{"compound": "bare Cu(111) surface", "system": "C atom (bonded to 3 H and N; one of 6 alike) of intact adsorbed ZrCp(NMe2)3, surface concentration Γ = 0.67 nm⁻²", "method": "r2SCAN on r2SCAN+rVV10 geometries", "Bader charge of C (ground state) [e]": 0.32, "Bader charge of C (with the core hole, counting its charge) [e]": -0.79, "adsorbate's gain of Bader electrons with the core hole (which overstates the charge transfer)": 0.49}
{"compound": "4H polytype SiC(11-20), adsorbed F coverage 14.9 nm⁻² on the initially clean surface", "system": "reaction F(g) → F(surface), cell area 1.07 nm²", "method": "r2SCAN+rVV10", "remark": "this method missed its lab check on metals; a rebuilt layer, which a real surface needn't reach", "mean reaction energy (from zero up to this coverage) [eV]": -5.33}